Computed values

Calculations on Hf on In's site next to a vacancy of Zn in InGaZnO4 in P2/m (Ga and Zn ordered in rows, charge 0, spin 1/2, on the In site with 6 O at a mean 2.19 Å, about C1 symmetry, nucleus: In with 6 O at 2.11 to 2.24 Å, 4.75 Å from the atom with the most spin) with PBEsol on HSE06 geometries (remark: this charge is never the stable one; the isotropic part lacks core polarization) yield a ¹¹⁵In isotropic hyperfine constant of -27.6 MHz and a ¹¹⁵In dipolar hyperfine coupling T (A∥ = A_iso + 2T) of 1.08 MHz.
With DD-PBE0 on HSE06 geometries, we obtain for a nitrogen–fluorine defect pair (N_O–F_i) in bixbyite indium oxide (charge -1, spin 1/2, about C1 symmetry, nucleus: In with 5 O at 2.12 to 2.27 Å and 1 F at 2.22 Å, 2.57 Å from the atom with the most spin) (remark: a lower, rearranged state exists; the isotropic part lacks core polarization) a ¹¹⁵In isotropic hyperfine constant of -182 MHz and a ¹¹⁵In dipolar hyperfine coupling T (A∥ = A_iso + 2T) of 12.1 MHz.
Calculations on the indium vacancy (VIn) in zinc blende indium phosphide in F-43m (charge -2, spin 1/2, about C3v symmetry, nucleus: In with 4 P at 2.53 to 2.60 Å, 6.37 Å from the atom with the most spin, mean of 3 alike) with DFT-HSE06 (remark: the isotropic part lacks core polarization) yield a ¹¹⁵In isotropic hyperfine constant of 28.4 MHz and a ¹¹⁵In dipolar hyperfine coupling T (A∥ = A_iso + 2T) of 2.96 MHz.